DFT results

intermetallic W$_{4}$Mo$_{3}$ (space group Fmmm) | PBEsol | computed band gap 0.0 eV
InGa$_{2}$N$_{3}$ (indium gallium nitride) (space group Cm) | PBEsol | computed band gap 0.7 eV